DFT results

| Crystal | Symmetry | System | Method | Remark | net magnetic moment μ [Bohr magnetons per atom] |
|---|---|---|---|---|---|
| CsCoF3(11-20) surface | P6_3/mmc, #194 | 12.5 Å thick film | r2SCAN+rVV10 | - | 0.60 |
| K2AgVSe4(100) surface | Fddd, #70 | 7.3 Å thick film | r2SCAN+D3(BJ)-ATM | - | 0.10 |
| MnAu2Ag6(100) surface | C2/m, #12 | 11.7 Å thick film | DFT (r2SCAN) | - | 0.48 |
| Zn3CoF8 | C2/m, #12 | - | DFT (LDA) | - | 0.25 |
| CrIr2(10-10) surface | P-62m, #189 | 18.5 Å thick film | BLYP | - | 0.16 |
| WFe2Ni | I-4m2 | (100) surface, 5.4 Å film | HSEsol | - | 1.27 |
| Cs2IrFCl5(100) surface | I4mm, #107 | 7.1 Å thick film | DFT (r2SCAN) | - | 0.11 |
| LaIrSbO6 | P312, #149 | - | DFT (r2SCAN) | - | 0.11 |
| FeNi5Ga2(100) surface | I4/mmm, #139 | 9.2 Å thick film | DFT (r2SCAN) | - | 0.65 |
| MnNi5 | Cmmm | (010) surface, 15.7 Å film | hybrid DFT (HSE06) | - | 1.31 |
| Ca2NiWO6 | P21/c | (010) surface, 11.0 Å film | HLE16 | - | 0.20 |
| ScTi5Co6(001) surface | Immm, #71 | 18.9 Å thick film | r2SCAN+rVV10 | doubtful | 0.28 |